First-principles data

| Crystal | Symmetry | Case | Method | Result |
|---|---|---|---|---|
| RbKO (rubidium potassium oxide) | F-43m | - | PBEsol | Voigt-Reuss-Hill Poisson ratio ν_VRH 0.343; longitudinal acoustic velocity (polycrystalline average) 3.555 km s⁻¹; S-wave velocity of the polycrystalline material 1.739 km s⁻¹; Debye temperature from elastic constants 203.7 K |
| C40 CrSi2 | P6222 | ε_biax = -1.5% in the (0001) plane | r²SCAN | relative change in the (0001) interplanar spacing 0.763 % |